crystal & symmetry & system & functional & remark & result \\
\hline
Be$_{2}$Hf & P6/mmm & (11-20)-oriented surface, 9.4 Å slab & DFT (LDA) & - & E$_{vac}$ − E$_{F}$ 4.45 eV \\
dihafnium silicide & I4/mcm & Nb-on-Hf substitution (Nb$_{Hf}$), sublattice concentration 1/16 & DFT-r2SCAN & - & substitutional energy 0.16 eV \\
Y$_{3}$AuZn$_{2}$ & P-3m1 & (11-20)-oriented surface, 10.0 Å slab & r2SCAN+SOC & - & E$_{vac}$ − E$_{F}$ 3.52 eV \\
tetragonal triuranium silicide & - & - & r2SCAN+D3(BJ)-ATM & - & electronic DOS in a window of about ±0.2 eV centered on the Fermi energy 1.848 states/eV per atom \\
Hf$_{2}$TiNi & P4/mmm & (110)-oriented surface, 8.8 Å slab & DFT-HSE06 & doubtful: it includes the strain energy of another functional's geometry & specific surface energy 1.66 J/m² \\
HfZr$_{6}$C$_{2}$N$_{5}$ & Imm2 & O-on-C substitution (O$_{C}$) (next to 2 Hf and 4 Zr), sublattice concentration 1/4 & DFT-HSE06 & - & electronic DOS in a window of about ±0.4 eV centered on the Fermi energy 0.241 states/eV per atom \\
hexagonal cadmium(II) telluride & - & Co-on-Cd substitution (Co$_{Cd}$), sublattice concentration 1/18 & AK13 & - & net μ$_{spin}$ per cell 3.003 μ_B; largest local spin magnetic moment μ$_{spin}$ 2.420 μ_B \\
palladium monoselenide & R3m & (11-20)-oriented surface, 5.3 Å slab & DFT-r2SCAN & - & E$_{vac}$ − E$_{F}$ 5.28 eV \\
Ba2InGaO5 & Ima2 & Zn substituting for Ga, 1 in 4 & DFT-HSE06 & doubtful: it includes the strain energy of another functional's geometry & substitutional energy 3.64 eV \\
Mg4In2AsPN8 & Pm & - & PET-OMat-S (machine-learned potential) & - & transverse acoustic velocity v$_{T}$ in polycrystalline form 4.088 km s⁻¹; Debye characteristic temperature from elastic data 580.1 K \\
NiMoF$_{6}$ & R-3 & - & AM05 & - & theoretical electronic gap between occupied and empty levels 0.000 eV \\
InBN$_{2}$ & I-42d & (110)-oriented surface, 4.8 Å slab & DFT-HSE06 & - & theoretical smallest direct gap 1.719 eV \\
K$_{2}$NbRuO$_{6}$ & Fm-3m & neutral missing K atom (v$_{K}$), 30-atom supercell, referenced to the pure elements & DFT-PBEsol & - & formation enthalpy 3.53 eV \\
Rh$_{7}$Ni & Fm-3m & Cu-on-Ni substitution (Cu$_{Ni}$), sublattice concentration 1/4 & DFT-PBEsol & - & substitutional energy 0.15 eV \\
LaAgCu & C2/m & (001)-oriented surface, 11.5 Å slab & DFT-PBEsol & - & E$_{vac}$ − E$_{F}$ 3.78 eV \\
CaCuP$_{2}$ & Cmcm & (001)-oriented surface, 12.8 Å slab & TM & doubtful: it includes the strain energy of another functional's geometry & specific surface energy 0.57 J/m² \\
MoPt$_{2}$ & Immm & (100)-oriented surface, 6.9 Å slab & vdW-DF3-opt1 & - & E$_{vac}$ − E$_{F}$ 5.13 eV \\
Nb2CoIr & Pmn21 & - & TASK & - & electronic DOS in a window of about ±0.4 eV centered on the Fermi energy 0.639 states/eV per atom \\
In$_{5}$P$_{4}$Sb & - & (010)-oriented slab, slab thickness ca. 11 Å, Miller indices {110} referred to the underlying cubic lattice & HSEsol & - & theoretical smallest direct gap 1.060 eV \\
orthorhombic AgCNS & Pnnm & Mg substituting for Ag, 1 in 8 & r2SCAN+rVV10 & - & net μ$_{spin}$ per cell 1 μ_B; largest local spin magnetic moment μ$_{spin}$ 0.141 μ_B \\
MgZn$_{2}$Te$_{3}$ & I-4m2 & - & r2SCAN+D4 & - & V/N 29.9 Å^3/atom \\
Ti$_{6}$MoCo$_{5}$ & Immm & (001)-oriented surface, 6.3 Å slab & DFT-PBEsol & doubtful & electronic DOS in a window of about ±0.2 eV centered on the Fermi energy 0.764 states/eV per atom \\
CsLiCd$_{3}$O$_{4}$ & Cm & (010)-oriented surface, 3.7 Å slab & DFT-HSE06 & - & theoretical bandgap 2.48 eV \\
Ca$_{2}$MgZn$_{3}$ & P6$_{3}$/mmc & - & r2SCAN+D3(BJ)-ATM & - & electronic DOS in a window of about ±0.4 eV centered on the Fermi energy 0.501 states/eV per atom \\